First-principles data

crystal; symmetry; case; functional; remark; r²SCAN co-adsorption energy of adjacent CH₄ fragments [eV]
BDy₂Re₂Si₂; C2/m; (001)-oriented surface; DFT (r2SCAN); on (001), nearest to Re and Si; -0.64
AcMg₃Zn₂; P6/mmm; (112̄0)-oriented surface; DFT (r2SCAN); on the Ac3MgZn2 side of (11−20), C next to Ac, H to Ac and Mg; -0.51
AgY₂Zn₁₆; R3m; (0001)-oriented surface; DFT (r2SCAN); on the YZn3 side of (0001), next to Y and Zn; 0.00
hexagonal Li₂O₂; -; (101̄0)-oriented surface; DFT (r2SCAN); on (10−10), next to O; -1.08
Ga₂S₂Te; I4₁md; (110)-oriented surface; DFT (r2SCAN); on (110), C next to Ga, H to S; 0.13
GaCr4Te8; F-43m; (100) surface; DFT (r2SCAN); on (100), nearest to Cr and Te; 1.99
YZr2Sn; Cmcm; (010) surface; DFT (r2SCAN); on (010), C next to Y, H to Zr; -0.48
B₈LuRh₈Th; P4̄m2; (001)-oriented surface; DFT (r2SCAN); on (001), nearest to B and Th; 0.32
CaN₄Ti₃; I4/mmm; (100)-oriented surface; DFT (r2SCAN); on (100), C next to Ti, H to N; 0.68
AuDy₂Zn₁₆; R3m; (0001)-oriented surface; DFT (r2SCAN); on the DyZn3 side of (0001), next to Dy and Zn; -0.02
Rh₈Ti; I4/mmm; (301)-oriented surface; DFT (r2SCAN); on (301), C next to Rh, H to Rh and Ti; -0.41
La3Zn2; I4/mmm; (001) surface; DFT (r2SCAN); on (001), C next to La, H to La and Zn; -0.42
B2 IrY; -; (110)-oriented surface; DFT (r2SCAN); on (110), next to Ir and Y; -0.51
MgN₅Ti₄; Immm; (010)-oriented surface; DFT (r2SCAN); on (010), C next to Ti, H to N; 0.90
B2 CdEu; -; (110)-oriented surface; DFT (r2SCAN); on (110), next to Cd and Eu; 0.17
CoY₂; C2/m; (201̄)-oriented surface; DFT (r2SCAN); on (20−1), C next to Y, H to Co and Y; -1.21
AsCd₂Ge₂P₃; C2; (301̄)-oriented surface; DFT (r2SCAN); on (30−1), C next to Ge, H to P; -0.77
D022-Ga₃Ti; -; (112)-oriented surface; DFT (r2SCAN); on (112), C next to Ga and Ti, H to Ti; 0.51
AuBi₂Tl₅; C2/c; (101)-oriented surface; DFT (r2SCAN); on (101), C next to Tl, H to Au and Bi; 2.39
InSb-I; -; (110)-oriented surface; DFT (r2SCAN); on (110), nearest to In and Sb; 1.16
Cr3MnAl2; P4mm; (001) surface; DFT (r2SCAN); on the Cr side of (001), next to Cr; 0.26
Ag₂CdSeSnTe₃; Cm; (010)-oriented surface; DFT (r2SCAN); on (010), C next to Ag and Cd, H to Te; 1.36
Ag₂HgSe₃SiTe; Cm; (010)-oriented surface; DFT (r2SCAN); on (010), C next to Ag, H to Se; 1.37
Pd₃S₄Sm; Pm3̄n; (211)-oriented surface; DFT (r2SCAN); on (211), nearest to Pd; 0.64